Pd3Pt5 (R-3m, rhombohedral) / r²SCAN / ΔH_f 0.0 eV/atom